Computed values

We ran LAK on r²SCAN geometries on a Zn atom (bonded to 4 O; 3.00 Å from the defect) at an O vacancy with two H 4.1 and 4.2 Å away (charge 0; as two H on metals; the missing O was bonded to 4 In; the metals nearest to the vacant site are In at 2.3 Å, In at 2.6 Å, In at 2.6 Å, In at 2.8 Å and Zn at 3.0 Å) in amorphous In-Zn oxide (In:Zn = 1:2) (remark: such values missed their lab check; a learned potential made the glass) and found that its electric quadrupole interaction constant C_Q(⁶⁷Zn) is 17.5 MHz.
We ran HSE06 on r²SCAN geometries on a Zn atom (with a share of the trapped electrons; neighbours O at 1.94, 1.96 and 2.09 Å; nearest metal Ga at 2.43 Å; 4.21 Å from the defect) at interstitial H (charge -1; as a hydroxyl; nearest metals Ga at 2.5 Å, Zn at 2.5 Å, In at 3.0 Å, In at 3.0 Å and Ga at 3.0 Å) in amorphous In-Ga-Zn oxide (In:Ga:Zn = 1:3:6) (remark: such values missed their lab check; a learned potential made the glass; it may ionize in a larger cell; metals trap two of the electrons, and in HSE06 such forms are almost never as stable as charge +1) and found that its electric quadrupole interaction constant C_Q(⁶⁷Zn) is -16.2 MHz and its η<sub>Q</sub> is 0.78.
We ran r²SCAN on a Zn atom (bonded to 4 O; 3.74 Å from the defect) at interstitial H (charge -1; as a hydroxyl; nearest metals Ga at 2.3 Å, Ga at 2.4 Å, Ga at 2.6 Å, Zn at 2.7 Å and Ga at 3.1 Å) in a-Ga-Zn-O (cation ratio Ga:Zn = 5:1) (remark: such values missed their lab check; a learned potential made the glass; metals trap two of the electrons) and found that its electric quadrupole interaction constant C_Q(⁶⁷Zn) is 35.4 MHz and its η<sub>Q</sub> is 0.54.
We ran r²SCAN on a Zn atom (bonded to 4 O; 2.68 Å from the defect) at interstitial H (charge -1; as H on metal; nearest metals In at 1.8 Å, In at 1.9 Å, Zn at 2.7 Å, Zn at 3.0 Å and In at 3.2 Å) in amorphous mixed oxide of indium, gallium and zinc in the atomic proportions 2:1:1 (remark: such values missed their lab check; a learned potential made the glass; usually not the lowest form at this charge) and found that its electric quadrupole interaction constant C_Q(⁶⁷Zn) is -29.6 MHz and its η<sub>Q</sub> is 0.24.
When a Zn atom (neighbours O at 1.89, 1.97, 2.01 and 2.02 Å; nearest metal Zn at 2.80 Å; 3.1 Å from the defect) at interstitial H (charge +1; as a hydroxyl; nearest metals Ga at 2.4 Å, Zn at 2.4 Å, Zn at 2.5 Å, Zn at 2.9 Å and Zn at 3.0 Å) in amorphous Ga-Zn oxide (Ga:Zn = 1:2) is calculated with LAK on r²SCAN geometries (remark: such values missed their lab check; a learned potential made the glass; includes a lasting rearrangement of the glass), the electric quadrupole interaction constant C_Q(⁶⁷Zn) is -21.8 MHz and the η<sub>Q</sub> is 0.87.
We ran LAK on r²SCAN geometries on a Zn atom (bonded to 4 O at 1.89 to 2.07 Å) in a-In-Zn-O (cation ratio In:Zn = 5:1) (pristine structure from quench run 4) (remark: such values missed their lab check; a learned potential made the glass) and found that its electric quadrupole interaction constant C_Q(⁶⁷Zn) is -23.7 MHz.
We ran LAK on r²SCAN geometries on a Zn atom (bonded to 4 O; 2.42 Å from the defect) at interstitial H (charge +1; as a hydroxyl; nearest metals Zn at 2.2 Å, Ga at 2.3 Å, Zn at 2.4 Å, Zn at 2.6 Å and Ga at 2.6 Å) in a-Ga-Zn-O (cation ratio Ga:Zn = 1:1) (remark: such values missed their lab check; a learned potential made the glass) and found that its electric quadrupole interaction constant C_Q(⁶⁷Zn) is 17.9 MHz.
We ran HSE06 on r²SCAN geometries on a Zn atom (bonded to 5 O; to 4 O without the defect; 2.99 Å from the defect) at an O vacancy with one H 4.0 Å away (charge +1; as H on metal; the missing O was bonded to 1 In and 2 Zn; the metals nearest to the vacant site are Zn at 1.8 Å, In at 2.2 Å, Zn at 2.3 Å, In at 2.8 Å and Ga at 3.1 Å) in amorphous InGaZnO<sub>4</sub> generated with a cooling rate of 270 K/ps (remark: such values missed their lab check; a learned potential made the glass; includes a lasting rearrangement of the glass) and found that its electric quadrupole interaction constant C_Q(⁶⁷Zn) is -29.2 MHz.
We ran r²SCAN on a Zn atom (bonded to 3 O; to 4 O without the defect; 2.11 Å from the defect) at an O vacancy (charge 0; the missing O was bonded to 2 In and 2 Zn; nearest metals In at 1.3 Å, Zn at 2.1 Å, In at 2.4 Å, Zn at 3.1 Å and Zn at 3.1 Å) in amorphous mixed oxide of indium, gallium and zinc in the atomic proportions 2:1:3 (remark: such values missed their lab check; a learned potential made the glass) and found that its electric quadrupole interaction constant C_Q(⁶⁷Zn) is 14.2 MHz and its η<sub>Q</sub> is 0.58.
We ran HSE06 on r²SCAN geometries on a Zn atom (bonded to 4 O; 2.44 Å from the defect) at interstitial H (charge +1; as a hydroxyl; nearest metals Ga at 2.4 Å, Zn at 2.4 Å, Zn at 2.6 Å, In at 2.6 Å and In at 2.7 Å) in amorphous mixed oxide of indium, gallium and zinc in the atomic proportions 3:2:1 (remark: such values missed their lab check; a learned potential made the glass; the sign means little, as η is near 1) and found that its electric quadrupole interaction constant C_Q(⁶⁷Zn) is -26.8 MHz.
When a Zn atom (with a share of the trapped electrons; neighbours O at 1.96 and 2.00 Å; H at 2.09 Å; nearest metal Zn at 2.46 Å; 1.55 Å from the defect) at an O vacancy holding one H (charge -1; as H on metal; the missing O was bonded to 4 Zn; nearest metals Zn at 1.6 Å, Zn at 1.8 Å, Zn at 2.1 Å, Zn at 2.3 Å and Zn at 3.1 Å) in a-Ga-Zn-O (cation ratio Ga:Zn = 1:5) is calculated with LAK on r²SCAN geometries (remark: such values missed their lab check; a learned potential made the glass; it may ionize in a larger cell; metals trap two of the electrons, and in HSE06 such forms are almost never as stable as charge +1), the electric quadrupole interaction constant C_Q(⁶⁷Zn) is 27.8 MHz and the η<sub>Q</sub> is 0.51.
We ran LAK on r²SCAN geometries on a Zn atom (bonded to 5 O; to 4 O without the defect; 2.77 Å from the defect) at interstitial H (charge -1; as a hydroxyl; nearest metals Ga at 2.3 Å, Zn at 2.4 Å, In at 2.7 Å, Zn at 2.8 Å and In at 2.9 Å) in amorphous mixed oxide of indium, gallium and zinc in the atomic proportions 5:1:3 (remark: such values missed their lab check; a learned potential made the glass; it may ionize in a larger cell; metals trap two of the electrons, and in HSE06 such forms are almost never as stable as charge +1; includes a lasting rearrangement of the glass) and found that its electric quadrupole interaction constant C_Q(⁶⁷Zn) is 28.1 MHz.